First-principles data

formula; space group; case; theory; remark; result
Sc5Pt4Zn; P4/mmm; (101) surface, 13.0 Å film; PBEsol; -; work function Φ 3.95 eV
Mg2 Se3 Te1 Zn2; No. 8; (010)-oriented surface, 8.3 Å slab; MS1; doubtful: it includes the strain energy of another functional's geometry; surface formation energy 0.38 J m⁻²
L12 Pd₃Sn; -; (311)-oriented surface, 3.6 Å slab; HSE06; doubtful; work function Φ 4.76 eV
MgCdSTe; R3m; (11-20) surface, 8.6 Å film; HISS+SOC; -; electron affinity (EA) 3.41 eV
Co2 Fe1; No. 160; neutral Co-on-Fe antisite (6-fold site), 24-site supercell, μ_Fe at the Fe-rich limit; HSE06; doubtful: it includes the strain energy of another functional's geometry; E_f -0.11 eV
2H-TaS2; P63/mmc; Hf substituting for Ta, 1 in 8; HSE06+D3(BJ); doubtful: the cells may differ in a second way, such as a distortion that only some of them made, so their differences needn't come from the stated change; density of electronic states g(E) within roughly 0.4 eV on either side of the Fermi level 0.367 states/eV per atom
Ag2 Al1 Ti1; -; (110)-cut slab, roughly 8 angstroms thick; rMS-RPBEl; -; work function Φ 4.10 eV
Y2PtNiC; P4/mmm; neutral Ni vacancy, 30-atom cell, from the pure elements; MACE-MPA-0 (machine-learned potential); -; E_f 3.05 eV